formula, symmetry, case, functional, average DOS within approximately ±0.4 eV of the Fermi level [states/eV per atom]
cubic SnNi₂Ti, "Fm3̄m, cubic", "Hf substitutional on Ti (Hf_Ti), 1/8 substitution", HSE06 hybrid DFT, 0.383